DFT results

[optPBE-vdW] Sn3ZrO8 (Cm, #8): excess enthalpy over a mechanical mixture of C2/m SnO2 and C2/m ZrO2 = -3.621 meV/atom